Simulation summary

Crystal & Space group & Theory & Atomic volume [Å^3/atom] \\
\hline
ErHS & P4/nmm, no. 129 & DFT-r2SCAN & 15 \\
BaCdI4 & P4/nbm & HSE06+D3 & 40 \\